Calculated properties

clean Ta(110), Mo atom (in F4Mo; bonded to 4 F, and to 2 Ta of the surface) of reacted MoF6 (split into F4Mo (on Ta) and 2 × F (on Ta)), adsorbed at a surface density of 0.81 × 10¹⁴ per cm²
functional: RPBE ΔSCF on r²SCAN+rVV10 geometries
remark: not checked against measurements; other products may be lower; less sure for a transition metal in a compound
work-function-corrected Mo 3d5/2 binding energy shift vs. Mo with 6 bonded F neighbours in MoF6 vapour (Φ of the adsorbate-free surface added): -10.06 eV

aluminium nitride, Tc_Al defect, charge -1, spin 5/2, about C3v symmetry, nucleus: Tc with 4 N at 2.14 to 2.15 Å, part of the defect and with the most spin
functional: r²SCAN on HSE06 geometries
remark: not checked against measurements
⁹⁹Tc quadrupole coupling χ = eQV_zz/h: 0.60 MHz

Si(110) with adsorbed H covering the rest of the surface, band of the rock of CH3 bonded to Si (mixed with the wag of SiH2 bonded to C and Si; the higher in wavenumber of 2 such; 2 modes per cell) at the reacting site before the step SiH2CH3* → SiH* + CH4(g) (at two bonded surface atoms (Si-SiH2CH3 and Si-H)), supercell cross-section 1.3 nm²
functional: r²SCAN+rVV10
remark: not checked against measurements
surface-normal component of the infrared intensity per cell: 110 km/mol

Ni growth on Ni(111) by thermal ALD with alternating pulses of Ni(acac)2 and N2H4, doses: 10 Pa for 2 s then 100 Pa for 10 s, with 5 s purges, acac: acetylacetonate
functional: a mean-field microkinetic model on rev-vdW-DF2 (worse than guessing on published processes)
remark: this model missed its lab check; may miss an oxide, with no Hubbard U; the model has no sink for the precursor's carbon, so any that stays limits growth; no sign that the precursor is stable; saturation is unsure, as dense layers rebuild the surface; the precursor may go on decomposing, so the real window may end far lower; the film may be impure
ALD window upper limit (scan range 50–400 °C): 400 °C

S on N's site with added H near the interface of SiO2 on the polar faces of GaN, 3.9 Å deep in GaN, interface 1, Ga-face (0001) GaN/SiO2
functional: HSE06
remark: one site in one model; not checked against measurements
energy gain on capture of a free H atom (positive if bound) without change of the charge state +1: -0.37 eV
H binding energy Eb (free-atom reference, EF at the GaN VBM, positive = bound): 2.90 eV
BE w.r.t. free H atom (positive = bound, midgap EF in GaN): 1.29 eV
Eb vs. free H atom (EF = Ec of GaN, > 0 if bound): 0.84 eV

SiO2 on the basal planes of 4H-SiC, O vacancy with added F (charge 0; spin moment 1 μB; 1.0 Å into the amorphous SiO2 from the interface at the Si face (0001) of 4H-SiC; nearest its centre are F at 0.1 Å, Si at 1.7 Å and Si at 2.2 Å) in a stack
functional: PBEsol on HSE06 geometries
remark: atoms' shifts narrowly missed their lab check; one small model of the interface
defect-induced initial-state Si 2p CLS of a single atom at 1.7 Å from the centre of the defect: 0.64 eV
defect-induced initial-state Si 2p CLS of a single atom at 2.2 Å from the centre of the defect: -0.09 eV
mean initial-state O 1s core-level shift (CLS) in binding energy due to the defect for 2 atoms at 2.6 Å from its centre: 0.45 eV
defect-induced initial-state O 1s CLS of a single atom at 2.7 Å from the centre of the defect: 0.42 eV
defect-induced initial-state C 1s CLS of a single atom at 2.8 Å from the centre of the defect: 0.20 eV
defect-induced initial-state C 1s CLS of a single atom at 2.9 Å from the centre of the defect: 0.17 eV

HfZrO4 (Pc), Sc on Hf's site next to Si on Hf's site, polar orthorhombic phase, Hf and Zr in alternate (001) planes, charge -1, C1 symmetry, local vibrational mode: the 2nd highest of 3, mainly a stretch of O-Si
functional: r²SCAN
remark: the structure may be metastable in r2SCAN
squared amplitude of the normalised mass-weighted eigenvector on one O atom at a distance of 1.65 Å from the defect Si: 0.59
fraction of the mode's kinetic energy localized on the defect's Si atom: 0.23
squared amplitude of the normalised mass-weighted eigenvector on one O atom at a distance of 1.67 Å from the defect Si: 0.08

clean InAs (110), reaction Sb2(g) → Sb2* (adsorption of a growth species), periodic surface cell, 1.57 nm²
functional: rev-vdW-DF2//r²SCAN+rVV10
remark: not checked against measurements
adsorbate binding energy Eb (negative if bound): -1.59 eV

aqueous oxidation of the Si-Si bond of Si(OH)3-SiH2CH3 (a cluster model of carbon-doped silicon) by H2O2, stepwise oxidative pathway, 1 M etchant, 3 added explicit waters
functional: r²SCAN-D4/SMD//B3LYP-D4
remark: this method missed its lab check
effective activation Gibbs energy at 25 °C (maximum rise above the lowest preceding minimum, reactants included): 66.6 kJ/mol
log10 k (Eyring, per bond, k in s⁻¹, 25 °C, 1 M etchant): 1.1

reaction Ru(cymene)(chd)* → Ru(cymene)* + chd* on Ru(0001) precovered with 3.8 NH per nm², 1.59 nm² cell, chd: 1,3-cyclohexadiene, cymene: p-cymene
functional: rev-vdW-DF2
remark: this method missed its lab check on clean surfaces' barriers; the path may rise further; any barrier to entering the layer is left out; only an estimate, as no saddle converged
transition-state energy relative to the gas-phase reactant: 0.15 eV

IrSi (Pnma), Be on Ir's site, rich limits set by the pure elements or spontaneous vacancies, ignoring other compounds
functional: RPBE on r²SCAN geometries
remark: not checked against measurements
solution energy of Be under Ir-rich conditions, relative to bulk Be: 0.93 eV
solution energy of Be under Si-rich conditions, relative to bulk Be: -0.40 eV

palladium monosilicide (Pnma, no. 62), free-standing 1.23 nm thick (001) film, 16 atomic layers thick, terminated on each side by Si 0.73 Å above the next Pd plane before relaxation, current in the [010] direction at 300 K
functional: r²SCAN
remark: not checked against measurements
Sharvin conductance per width GSh/W at a Fermi-level offset of -0.2 eV: 8.07 G₀/nm
Sharvin conductance per width GSh/W at a Fermi-level offset of -0.1 eV: 8.29 G₀/nm
Sharvin conductance per width GSh/W at a Fermi-level offset of +0.1 eV: 8.98 G₀/nm
Sharvin conductance per width GSh/W at a Fermi-level offset of +0.2 eV: 7.90 G₀/nm

AlEt3 adsorbed on hydroxylated bixbyite Y2O3(111), with 3.1 bridging OH per nm², associative (non-dissociative) adsorption at 0.52 nm⁻²
functional: RPBE-D3//r²SCAN+rVV10
remark: not checked against measurements; counts from the monomer, though the vapour can be largely dimers
E_slab+ads − E_slab − E_ads,free: -2.45 eV

BiSbTe3 (P2/m, no. 10), vanadium incorporated on the antimony sublattice, chemically ordered alloy, growth conditions giving the lowest formation energy, Δμ(V) = -1.22 eV, Δμ(Sb) = 0 eV with respect to elemental V and Sb
functional: r²SCAN+rVV10 with HSE06 band edges
remark: an unsure finite-size correction; not checked against measurements
energy of formation for net charge +2 with the electron chemical potential at the VBM: 1.32 eV
energy of formation for net charge 0 with the electron chemical potential at the VBM: 0.68 eV
energy of formation for net charge -1 with the electron chemical potential at the VBM: 0.77 eV
midgap formation energy: 0.46 eV

amorphous multicomponent oxide with In, Ga and Zn cations in a mole ratio of 3:1:1, In atom (bonded to 6 O; 3.45 Å from the defect) at interstitial H (charge -1; as a hydroxyl; nearest metals Ga at 2.5 Å, In at 2.7 Å, Ga at 2.7 Å, In at 2.9 Å and Ga at 3.1 Å)
functional: HSE06 on r²SCAN geometries
remark: such values missed their lab check, which had only other elements; a learned potential made the glass; it may ionize in a larger cell; metals trap two of the electrons, and in HSE06 such forms are almost never as stable as charge +1; includes a lasting rearrangement of the glass; the sign means little, as η is near 1
¹¹⁵In quadrupole coupling C_Q (eQV_zz/h): 236 MHz

cubic strontium titanium trioxide (Pm-3m, no. 221), Ar_i defect
functional: r²SCAN
QTAIM charge of the Ar atom with the defect in the +2 charge state: -0.02 e